First-principles data

Calculations on monoclinic FeTi2O2(PO4)2 (P21/c) with r²SCAN+U (remark: the magnetic order is undecided) yield a magnetic moment per atom of 0.3 μB per atom.
With r2SCAN, we obtain for cubic Sc3HgN (Pm-3m) a magnetic moment per atom of 0.0 μB per atom.